Simulation summary

Ba2InAlO5 in Imma
functional: r²SCAN
θ_D from the mean sound velocity: 422.9 K

Mg3BN3 in P4/mmm, no. 123, started as P4/mmm
functional: r²SCAN
lowest optical phonon frequency at Γ (imaginary shown as negative): 153.4 cm⁻¹
average κ_L at room temperature: 17.02 W/(m·K)
lattice contribution to the thermal conductivity normal to the c axis at room temperature: 19.10 W/(m·K)
average lattice thermal conductivity of the isotopically pure crystal at room temperature: 17.55 W/(m·K)

NiAgTe in P4/nmm
functional: MACE-MPA-0 (machine-learned potential)
remark: without LO-TO splitting
maximum zone-center phonon frequency (no LO-TO splitting): 132 cm⁻¹

InAl5AsSb5 in P3m1, no. 156
functional: PET-OMat-S+D3(BJ) (machine-learned potential)
lowest optical phonon frequency at Γ (imaginary shown as negative): 29.64 cm⁻¹

WFe2 in Fd-3m, no. 227
functional: MGGAC
net spin moment: 1.80 μB/atom

MgIn2GeN4 in I-42m, no. 121
functional: PBEsol+D3
calculated min. direct gap: 0.906 eV

Rb3KS2 in P-4m2, no. 115
functional: MS2
remark: doubtful: it includes the strain energy of another functional's geometry
enthalpy of formation: -1.14 eV atom⁻¹

Cd3ZnSe3Te in P3m1
functional: PET-MAD-S 1.6 (machine-learned potential)
lowest optical phonon frequency at Γ (imaginary shown as negative): 25.46 cm⁻¹
average κ_L at room temperature: 6.012 W/(m·K)
lattice contribution to the thermal conductivity normal to the c axis at room temperature: 6.447 W/(m·K)
lattice contribution to the c-axis thermal conductivity at room temperature: 5.143 W/(m·K)
average lattice thermal conductivity of the isotopically pure crystal at room temperature: 6.136 W/(m·K)